First-principles data

Crystal	Space group	Case	Theory	Remark	⁶⁹Ga isotropic hyperfine coupling [MHz]	Dipolar hyperfine coupling T(⁶⁹Ga) (A∥ = A$_{iso}$ + 2T) [MHz]
wurtzite GaN	P63mc	interstitial Ti, charge +3, spin 1/2, about Cs symmetry, nucleus: Ga with 4 N at 1.84 to 2.04 Å and 1 Ti at 2.51 Å, 2.51 Å from the atom with the most spin, mean of 2 alike	HSE06	the isotropic part lacks core polarization	-14.3	1.38